DFT results

| Crystal | Space group | Case | Functional | Remark | Result |
|---|---|---|---|---|---|
| HfSSe | - | 2D slab, -0.5% in-plane biaxial strain | r²SCAN | - | electron affinity 4.93 eV |
| GaSb3Se4Te2 | - | 2D slab, +3% in-plane biaxial strain | GGA-PBE | - | mean distance to the nearest neighbour 2.730 Å; height between the outermost atoms 7.556 Å; shortest distance from Ga to its first shell of neighbours 2.459 Å; longest distance from Ga to its first shell of neighbours 3.831 Å |
| N3Sc2Y | P-3m1, #164 | - | HSEsol | - | calculated smallest direct gap 1.732 eV |
| CoRh | Cmcm | - | PET-OMat-S (machine-learned potential) | not the ground state | shear modulus (Hill average) 93.31 GPa; Young's modulus (Hill average) 236.1 GPa; Poisson's ratio (Hill average) 0.265; longitudinal speed of sound in a polycrystal 5.260 km/s; transverse speed of sound in a polycrystal 2.974 km/s; elastic Debye temperature 421.7 K |
| cubic perovskite KPbBr3 | Pm-3m | - | HSE06@PBE | - | calculated band gap 2.23 eV |
| CdO4Sn3 | P4mm, #99 | in the unit cell of MgSn3O4 | LAK | doubtful: the gap is so narrow that the bands may be inverted | mean electron effective mass 0.82 electron masses |
| AlGa4In2P7 | Imm2, #44 | - | GFN1-xTB (tight binding) | - | elastic Debye temperature 349.9 K |
| AlInN2 | R3m, #160 | - | revTPSS | - | mean electron effective mass 0.09 electron masses |